Compound & Theory & Result \\
\hline
a hole in MgO at strains of −1% and +1% & HSE with exact exchange tuned to Koopmans' condition for each design & polaron stabilization energy 0.312 eV; migration energy E$_{m}$ 0.121 eV; residual energy after hole removal 0.000 eV \\
excess hole in strained rutile-structured SnO$_{2}$ (ε = +1.3%, −2.2%) & PBEsol with a tuned U & polaron stabilization energy 0.139 eV; migration energy E$_{m}$ 0.403 eV; optical ionisation energy 1.52 eV \\